DFT results

Compound; Symmetry; Functional; Remark; Bulk modulus B0 [GPa]
Pt4Cu3Al; I4/mmm; EAM (force field); doubtful: it relaxed to a cell whose proportions differ from the given one's by over 8%; 193